Formula, Symmetry, Case, Functional, Remark, Effective mass of electrons [m0], observed
CaCdZn6S8, P-42m, -, rSCAN, -, 0.20, -
ZrSi3C4, P3m1, -, GFN1-xTB (tight binding), -, 2.05, -
cadmium sulfide CdS, Cmc2_1, -, DFT-PBE, -, 0.13, CdS (P63mc): electron mass = 0.2 m_e (300 K)
ordered In0.5Al0.5Sb, P-4m2, "+1% strain along [100], no Poisson relaxation", DFT-PBE, doubtful: the gap is so narrow that the bands may be inverted, 0.02, -
gallium aluminum nitride Ga2AlN3, P3m1, biaxially strained by +1% in the (0001) plane, DFT-PBEsol, -, 0.20, -
ordered In0.5Ga0.25Al0.25N, P3m1, "+1% (0001) biaxial strain, out-of-plane dimension fixed", DFT (LDA), -, 0.09, -
10H-SiC, P3m1, under uniaxial strain of +3.6% in the [1-100] direction, DFT-r2SCAN, -, 0.47, "unstrained SiC (α, wurtzite, P63mc): electron mass = 0.6 m_e"
lead zirconium tin oxide Pb2ZrSnO6, P4/mmm, -, DFT-PBE, -, 0.28, -
magnesium zinc oxide Mg2ZnO3, P-3m1, biaxially strained by +0.5% in the (11-20) plane, SCAN, -, 0.33, -
tantalum vanadium oxide TaVO5, P2_1/m, under +4.5% shear between [100] and [010], SCAN, doubtful, 3.91, -
ordered Sn0.75Si0.25O2, Pmmm, -, BLYP, -, 0.21, -
ScSr2S3F, I4mm, at a pressure of 1.5 GPa, DFT-PBE, doubtful, 0.38, -
MgCdSnGeO6, R3, "+3% biaxial strain in the (0001) plane, other dimensions held", DFT-PBEsol, -, 0.20, -
bismuth scandium oxide BiScO3, R3c, "-1.5% (0001) biaxial strain, out-of-plane dimension fixed", mBJ, -, 0.71, -
SiSe2, Ibam, -3.6% uniaxial strain along [001], PBE+D3(BJ), -, 0.58, -
ordered GeS0.25Se0.75, Pm, -, DFT-PBE, -, 0.25, -
yttrium indium aluminum nitride YIn2AlN4, P2/m, -, DFT (LDA), doubtful, 0.14, -
Ga4SeS3, P3m1, -, PBE+D3(BJ), doubtful, 0.18, -
ordered Si0.5Ge0.5, P-3m1, -, DFT-r2SCAN, -, 0.22, -
scandium yttrium oxide ScYO3, R3c, -, mBJ, -, 2.18, -
ordered Sn0.2Si0.8C, R3m, -, DFT-PBE, -, 0.31, -
strontium aluminum titanium oxide SrAl2TiO6, R32, -, PW91, -, 1.39, -
ordered GeS0.125Se0.875, Cm, -, rev-vdW-DF2, -, 0.24, -
zirconium platinum sulfide ZrPtS4, P2/m, -, r2SCAN+D3(BJ), -, 0.45, -
GeSi2O6, C2, under uniaxial strain of +1.2% in the [001] direction, DFT-PBEsol, -, 0.52, -
gallium indium oxide GaInO3, R32, "+1.5% strain along [0001], no Poisson relaxation", DFT-r2SCAN, -, 0.20, -
Zr2HfSiO8, Pm, -, rSCAN, -, 0.72, -
copper gallium iodide CuGaI4, I-4, "+2.25% (001) biaxial strain, out-of-plane dimension fixed", DFT-PBEsol, doubtful, 0.45, -
scheelite-type BiAsO4, -, -, AM05, -, 0.55, -
cesium sulfide Cs2S3, Cmc2_1, under +1.8% shear between [010] and [001], DFT-r2SCAN, -, 0.68, -
lead hafnium tin oxide Pb2HfSnO6, P4/mmm, -, DFT-PBEsol, -, 0.28, -
Pb4S2SeTe, Pm, +0.75% biaxial strain in the (100) plane, rev-vdW-DF2, -, 0.28, -